Computed values

According to PBE, orthorhombic ScTa$_{2}$V in No. 25 has a density of states within about 0.2 eV of the Fermi level of 1.131 states/eV per atom and a mean Fermi velocity of 3.001 10⁵ m/s.
At the PBE level, rhombohedral Ti$_{3}$V$_{2}$CN$_{4}$ in No. 166 shows a density of states within about 0.2 eV of the Fermi level of 0.481 states/eV per atom.
According to vdW-DF2, hexagonal molybdenum monocarbide in No. 194 has a density of states within about 0.2 eV of the Fermi level of 0.369 states/eV per atom.
According to PBEsol, cubic CaAl$_{2}$ in No. 227 (lattice parameters set to CaIr$_{2}$ values) has a density of states within about 0.2 eV of the Fermi level of 0.447 states/eV per atom.
According to revPBE, monoclinic VPd$_{3}$Ni$_{2}$SiGe$_{2}$ in No. 6 ((001)-plane biaxial strain: +2.4%) has a density of states within about 0.2 eV of the Fermi level of 0.617 states/eV per atom, a spin polarisation near the Fermi level of -11.15 % and a largest spin moment on one atom of 1.354 μB.
According to PBEsol, orthorhombic AgCu$_{2}$Sn in No. 38 ((100)-plane biaxial strain: +1.5%) has a density of states within about 0.2 eV of the Fermi level of 0.259 states/eV per atom and an energy relative to the unstrained cell of 2.298 meV/atom.
According to PBEsol, cubic ordered GaSb$_{0.75}$P$_{0.25}$ in No. 215 ((001)-plane biaxial strain: +1%) has a density of states within about 0.2 eV of the Fermi level of 0.021 states/eV per atom, an energy relative to the unstrained cell of 1.114 meV/atom and a mean in-plane stress, positive in tension of 0.903 GPa.
According to r2SCAN+rVV10, cubic YCd$_{3}$ in No. 225 (3 GPa) has a density of states within about 0.2 eV of the Fermi level of 0.286 states/eV per atom and a mean Fermi velocity of 9.264 10⁵ m/s.
At the r2SCAN level, cubic CoTi in No. 221 shows a density of states within about 0.2 eV of the Fermi level of 0.611 states/eV per atom, a spin polarisation near the Fermi level of 64.90 % and a largest spin moment on one atom of 1.272 μB.
According to LAK, tetragonal PrTiO$_{2}$S in No. 123 (remark: not the ground state) has a density of states within about 0.2 eV of the Fermi level of 0.796 states/eV per atom, a spin polarisation near the Fermi level of 68.01 % and a largest spin moment on one atom of 2.181 μB.
At the PBE level, rhombohedral Ti$_{3}$C$_{2}$ in No. 160 ((0001)-plane biaxial strain: +1%) shows a density of states within about 0.2 eV of the Fermi level of 0.458 states/eV per atom, an energy relative to the unstrained cell of 3.059 meV/atom and a mean in-plane stress, positive in tension of 4.153 GPa.
At the r2SCAN level, La2NiLiSb4 in P-4m2 (+2% biaxial strain in the (100) plane) shows a density of states within about 0.2 eV of the Fermi level of 0.406 states/eV per atom, an energy relative to the unstrained cell of 7.626 meV/atom and a mean in-plane stress, positive in tension of 2.315 GPa.
At the PBEsol level, In2Fe2CSe in P4mm (-0.8% biaxial strain in the (001) plane) shows a density of states within about 0.2 eV of the Fermi level of 0.518 states/eV per atom, an energy relative to the unstrained cell of 1.630 meV/atom and a mean in-plane stress, positive in tension of -1.768 GPa.
At the PBE level, tetragonal ordered Ba$_{0.5}$Sr$_{0.5}$RuO$_{3}$ in No. 123 (-2% strain applied along the [110] axis) shows a density of states within about 0.2 eV of the Fermi level of 0.464 states/eV per atom, a spin polarisation near the Fermi level of -1.74 %, a largest spin moment on one atom of 0.998 μB, an energy relative to the unstrained cell of 3.669 meV/atom and a uniaxial stress, positive in tension of -4.492 GPa.
According to PBEsol, monoclinic NbVNi$_{6}$ in No. 12 has a density of states within about 0.2 eV of the Fermi level of 0.531 states/eV per atom.
At the rev-vdW-DF2 level, PbGePAs in R3m shows a density of states within about 0.2 eV of the Fermi level of 0.340 states/eV per atom and a mean Fermi velocity of 8.783 10⁵ m/s.